Computed values

Calculations on gaseous W(O)Me2 (name: dimethyloxotungsten) with ωB97M-V//ωB97X-D3(BJ) (remark: a ground state's spin is unsure) yield a W 5d contribution to the hole orbital after ionisation without geometry relaxation of 91 %, a H 1s contribution to the hole orbital after ionisation without geometry relaxation of 7 % and a √⟨r²⟩ of the orbital emptied upon vertical ionization of 1.4 Å.

Calculations on gaseous WCl4 (name: tungsten tetrachloride) with ωB97M-V//ωB97X-D3(BJ) yield a W 5d contribution to the hole orbital after ionisation without geometry relaxation of 62 %, a Cl 3p contribution to the hole orbital after ionisation without geometry relaxation of 34 % and a √⟨r²⟩ of the orbital emptied upon vertical ionization of 1.7 Å.

With ωB97M-V//ωB97X-D3(BJ), we obtain for gaseous WHCl2 (name: dichlorohydridotungsten) a W 5d contribution to the hole orbital after ionisation without geometry relaxation of 73 %, a Cl 3p contribution to the hole orbital after ionisation without geometry relaxation of 25 % and a √⟨r²⟩ of the orbital emptied upon vertical ionization of 1.6 Å.

With ωB97M-V//ωB97X-D3(BJ), we obtain for gaseous WCl2Br2 (name: dibromodichlorotungsten) a W 5d contribution to the hole orbital after ionisation without geometry relaxation of 62 %, a Br 4p contribution to the hole orbital after ionisation without geometry relaxation of 19 %, a Cl 3p contribution to the hole orbital after ionisation without geometry relaxation of 16 % and a √⟨r²⟩ of the orbital emptied upon vertical ionization of 1.8 Å.

With ωB97M-V//ωB97X-D3(BJ), we obtain for gaseous WOI2 (name: diiodooxotungsten) a W 5d contribution to the hole orbital after ionisation without geometry relaxation of 59 %, an I 5p contribution to the hole orbital after ionisation without geometry relaxation of 39 % and a √⟨r²⟩ of the orbital emptied upon vertical ionization of 2.0 Å.